Computed values

- the aqueous cleavage of the Si-Ge bond of Si(OH)3-Ge(GeH3)3 (a cluster model of SiGe) by HF, 3 further explicit waters, etchant at 1 mol/L, associative path: r2SCAN-D4/SMD//B3LYP-D4 (remark: this method missed its lab check; the change with temperature is unreliable; ωB97M-V's barriers for Ge and SiGe are far above those from measured etch rates) log10 of the Eyring rate per bond in s⁻¹ (80 °C, 1 mol/L of etchant) 4.9
- the aqueous cleavage of the Al-N bond of Al(OH)F(H2O)-NHAl(OH)2(H2O) (a cluster model of AlN) by water, 3 further explicit waters, in pure water, hydrolysis: ωB97M-V/C-PCM//B3LYP-D4 (remark: this method missed its lab check; the change with temperature is unreliable; the metal has fewer neighbors than in many solids, so may react far more easily than its film; the metal may hold too few waters; ωB97M-V's barriers on metals are below measured ones; forms with a further bridge, which can be much lower, were left out) log10 of the Eyring rate per bond in s⁻¹ (80 °C, in pure water) 5.4, log10 of the Eyring rate per bond in s⁻¹ (160 °C, in pure water) 6.6
- Si-Si bond cleavage in Si(SiH3)(OH)2-SiH3 (a cluster model of silicon) by HF2⁻ in aqueous solution, associative attack at 1 molar etchant, with 2 more water molecules included explicitly: DLPNO-CCSD(T)/CBS//B3LYP-D4 plus ωB97M-V/SMD solvation (remark: this method missed its lab check; the change with temperature is unreliable) log10 of the Eyring rate per bond in s⁻¹ (80 °C, 1 mol/L of etchant) 2.7
- water attack facilitated by H3PO4(aq) on the SiN_x model cluster Si(NH2)2F-N(SiH3)2 with rupture of the Si–N bond, associative attack at 1 molar etchant, with 3 more water molecules included explicitly: LC-ωPBE-D3(BJ)/SMD//B3LYP-D4 (remark: this method missed its lab check; the change with temperature is unreliable; probably overstates the barrier, as another protonated group would leave first; counts from a minimum that may not be reached; ωB97M-V's Si-N barriers are far below those from measured etch rates) log10 of the Eyring rate per bond in s⁻¹ (80 °C, 1 mol/L of etchant) 6.7
- cleavage of the Si–Ge bond by aqueous F⁻ in the SiH2(GeH3)-GeH3 cluster model of SiGe, associative attack at 1 molar etchant, with 4 more water molecules included explicitly: PBE0-D3(BJ)/SMD//B3LYP-D4 (remark: this method missed its lab check; the change with temperature is unreliable; ωB97M-V's barriers for Ge and SiGe are far above those from measured etch rates) log10 of the Eyring rate per bond in s⁻¹ (80 °C, 1 mol/L of etchant) -1.1
- the aqueous cleavage of the Sn-O bond of Sn(OH)3-OSn(OH)3 (a cluster model of SnO2) by F⁻, 4 further explicit waters, etchant at 1 mol/L, a path on which the metal first binds the new group: LC-ωPBE-D3(BJ)/SMD//B3LYP-D4 (remark: this method missed its lab check; the change with temperature is unreliable; the metal has fewer neighbors than in many solids, so may react far more easily than its film; the metal may hold too few waters; ωB97M-V's barriers on metals are below measured ones; forms with a further bridge, which can be much lower, were left out) log10 of the Eyring rate per bond in s⁻¹ (80 °C, 1 mol/L of etchant) 4.5
- the aqueous cleavage of the Si-O bond of Si(OSiH3)3-OH (a cluster model of SiO2) by OH⁻ with N(CH3)4⁺, 3 further explicit waters, etchant at 1 mol/L, its parts already together, associative path: PBE0-D3(BJ)/SMD//B3LYP-D4 (remark: this method missed its lab check; the change with temperature is unreliable) log10 of the Eyring rate per bond in s⁻¹ (80 °C, 1 mol/L of preassociated etchant) 2.1
- oxidative attack by peroxyacetic acid on the Si–H bond of SiH2(OH)-H in aqueous medium, extra explicit H2O: 3, etchant: 1 mol/L, reaction type: multistep oxidation: PBE0-D3(BJ)/SMD//B3LYP-D4 (remark: this method missed its lab check; the change with temperature is unreliable) log10 of the Eyring rate per bond in s⁻¹ (80 °C, 1 mol/L of etchant) -0.3
- aqueous-phase acid hydrolysis by H3O⁺ of the Si–O linkage in aluminum silicate modeled as the cluster SiF3-OAl(OH)2(H2O), associative attack at 1 molar etchant, with 3 more water molecules included explicitly: r2SCAN-D4/SMD//B3LYP-D4 (remark: this method missed its lab check; the change with temperature is unreliable; the metal has fewer neighbors than in many solids, so may react far more easily than its film; the metal may hold too few waters; forms with a further bridge, which can be much lower, were left out) log10 of the Eyring rate per bond in s⁻¹ (80 °C, 1 mol/L of etchant) 7.3, log10 of the Eyring rate per bond in s⁻¹ (160 °C, 1 mol/L of etchant) 8.2
- aqueous cleavage of the Si-P bond of SiH2(OH)-PH2 (a cluster model of phosphorus-doped silicon) by acid hydrolysis with H3O⁺, extra explicit H2O: 3, etchant: 1 mol/L, pathway: direct, no adduct: ωB97M-V/C-PCM//B3LYP-D4 (remark: this method missed its lab check; the change with temperature is unreliable; probably too high, as the hydronium must stay beside the bond) log10 of the Eyring rate per bond in s⁻¹ (80 °C, 1 mol/L of etchant) 0.5, log10 of the Eyring rate per bond in s⁻¹ (160 °C, 1 mol/L of etchant) 1.1
- aq. H2O2 oxidation of SiH2(OH)-SnH3 (Si-Sn bond, SiGeSn cluster model), extra explicit H2O: 3, etchant: 1 mol/L, reaction type: multistep oxidation: LC-ωPBE-D3(BJ)/SMD//B3LYP-D4 (remark: this method missed its lab check; the change with temperature is unreliable) log10 of the Eyring rate per bond in s⁻¹ (80 °C, 1 mol/L of etchant) -2.1
- aqueous cleavage of the Si-O bond of SiH2(SiH3)-OH (a cluster model of silicon) by water (helped by H3PO4), associative attack at 1 molar etchant, with 3 more water molecules included explicitly: LC-ωPBE-D3(BJ)/SMD//B3LYP-D4 (remark: this method missed its lab check; the change with temperature is unreliable) log10 of the Eyring rate per bond in s⁻¹ (80 °C, 1 mol/L of etchant) 2.7, log10 of the Eyring rate per bond in s⁻¹ (160 °C, 1 mol/L of etchant) 2.9
- cleavage of the Si–O bond in the Ti silicate model cluster SiF3-OTi(OH)3 by aqueous HF, associative attack at 1 molar etchant, with 3 more water molecules included explicitly: LC-ωPBE-D3(BJ)/SMD//B3LYP-D4 (remark: this method missed its lab check; the change with temperature is unreliable; the metal has fewer neighbors than in many solids, so may react far more easily than its film; the metal may hold too few waters; forms with a further bridge, which can be much lower, were left out) log10 of the Eyring rate per bond in s⁻¹ (80 °C, 1 mol/L of etchant) 6.8
- Si–F bond-breaking reaction of Si(OH)3-F with water in the aqueous phase, no further explicit waters, etchant at 1 mol/L, associative path: PBE0-D3(BJ)/SMD//B3LYP-D4 (remark: this method missed its lab check; the change with temperature is unreliable) log10 of the Eyring rate per bond in s⁻¹ (80 °C, in pure water) -7.3, log10 of the Eyring rate per bond in s⁻¹ (160 °C, in pure water) -4.6
- the aqueous cleavage of the Ga-O bond of GaF2(H2O)-OGa(OH)2(H2O) (a cluster model of Ga2O3) by F⁻, 3 further explicit waters, etchant at 1 mol/L, a path on which the metal first binds the new group: PBE0-D3(BJ)/SMD//B3LYP-D4 (remark: this method missed its lab check; the change with temperature is unreliable; the metal has fewer neighbors than in many solids, so may react far more easily than its film; the metal may hold too few waters; ωB97M-V's barriers on metals are below measured ones; forms with a further bridge, which can be much lower, were left out) log10 of the Eyring rate per bond in s⁻¹ (80 °C, 1 mol/L of etchant) 8.7
- aqueous cleavage of the Si-O bond of Si(OH)3-OC(O)CH3 (a cluster model of deposited SiO2) by acid hydrolysis with H3O⁺, associative attack at 1 molar etchant, with 3 more water molecules included explicitly: LC-ωPBE-D3(BJ)/SMD//B3LYP-D4 (remark: this method missed its lab check; the change with temperature is unreliable; probably too high, as the hydronium must stay beside the bond) log10 of the Eyring rate per bond in s⁻¹ (80 °C, 1 mol/L of etchant) 1.4, log10 of the Eyring rate per bond in s⁻¹ (160 °C, 1 mol/L of etchant) 1.5